Simulation summary

[r²SCAN] In4PtPd3 in Im-3m, no. 229: heat of formation = -0.55 eV per atom
[MACE-MPA-0 (machine-learned potential)] Ti4HfN5 in I4/mmm, no. 139: elastic modulus C44 = 121.1 GPa, Poisson's ratio (Voigt–Reuss–Hill average) = 0.248, longitudinal sound speed in the polycrystalline material = 7.873 km s⁻¹, S-wave velocity of the polycrystalline material = 4.558 km s⁻¹, Debye characteristic temperature from elastic data = 696.6 K
[DFT-LDA] Mg2BaAs2 in I4/mmm, no. 139, (100) face, d_slab = 12.9 Å: calculated smallest valence-to-conduction band gap at the same k-point = 0.418 eV
[HSE] Na2SrSnCl6 in R3: calculated widest band gap in the vicinity of the Fermi level = 4.665 eV, calculated energy gap between occupied and unoccupied states = 4.665 eV
[DFT-LDA] Ti2WSi2C5 in R3m, no. 160 (remark: doubtful: it includes the strain energy of another functional's geometry): heat of formation = 0.07 eV per atom
[r²SCAN] InAlCuAuTe4 in C2, no. 5: unit cell dimension a = 8.805 angstrom, unit-cell parameter b = 12.46 angstrom, c-axis lattice parameter = 6.226 angstrom, theoretical density = 6.274 g/cm^3, mean NN distance = 2.648 angstrom, average distance between In and its 4 nearest neighbours = 2.814 angstrom
[HSE] CaTi2WO8 in C2/m, (100) surface, 3.5 Å film: electron affinity = 4.03 eV
[r²SCAN] Mg2PbMnO6 in R3, neutral O vacancy (site 2 of 2), 40-atom cell, from the pure elements: E_f = 2.10 eV
[r²SCAN] Rb3As2 in C2/c, no. 15, neutral interstitial Li (Li(i)), 30-atom supercell, As-rich conditions: E_f = -0.20 eV
[r²SCAN+D3(BJ)] Zn7MgS4Se4 in P3m1, no. 156, neutral interstitial Li (Li(i)), simulation box of 48 atoms (remark: doubtful): net spin magnetic moment per cell = 0.000 μ_B, max. atomic spin moment ms = 0.000 μ_B
[SevenNet-0 (machine-learned potential)] InPd3NiGd in R3m, no. 160 (remark: doubtful: the cell and its end members may not have kept one structure): E_mix (ref. GdNi4In and GdPd4In, both F-43m) = 1.862 meV atom⁻¹
[r²SCAN-L] In3Ge in I4/mmm: electronic DOS in a window of about ±0.4 eV centered on the Fermi energy = 0.441 states/eV per atom